Simulation summary

We ran r2SCAN+rVV10 on TlAgTiBr6 (#149) and found that its effective mass of conduction electrons within the a–b plane is 2.7 mₑ and its electron effective mass me* along the c direction is 2.5 mₑ.
We ran r2SCAN+U on Mn5O8 (#166) and found that its effective mass of conduction electrons within the a–b plane is 1.7 mₑ and its electron effective mass me* along the c direction is 2.1 mₑ.